[r²SCAN] a Ga dangling bond (backed by two Sb and one O) near the interface of Al2O3 on Ga-terminated GaSb(001), 0.0 Å into the GaSb from interface 1, the upper cation-terminated (001) face of GaSb against Al2O3 (remark: one site in one model; a metastable level in HSE06; the same calculation in HSE06 failed its lab check on Si and SiC): defect transition level (+1/0) above E_V of GaSb = 0.13 eV, defect transition level (0/-1) above E_V of GaSb = 0.12 eV